r2SCAN+rVV10 predicts that tetragonal Al₇Ir₄Ru₈Cs₂Ge₃Si₂ (P4mm) has a density of 8.47 g/cm³, an energy above competing phases of 165 meV/atom, a cohesive energy of 5.68 eV/atom and a states at Fermi level of 0.58 per eV per atom.
r2SCAN gives cubic Ti₄N₃ (I4₁32) a density of 5.14 g/cm³, an energy above competing phases of 24 meV/atom, a cohesive energy of 6.47 eV/atom and a states at Fermi level of 0.65 per eV per atom.